Calculated properties

PBEsol ΔSCF on r2SCAN+rVV10 geometries run on (101) face of alpha-cristobalite SiO2 with 2.4 O-bound trimethylsilyl groups and 2.4 OH groups per square nanometre, C atom (in C2H4O; bonded to H, O and C, and to C of the surface) of reacted MeCHO (turned into C3H7O (with CH3 from the slab, on Si)), surface coverage 0.61 nm⁻² (remark: not checked against measurements; one of several forms of this termination; other products may be lower) finished: core-level C 1s binding-energy shift (relative to C bonded to H, O and C in gaseous MeCHO) = -2.39 eV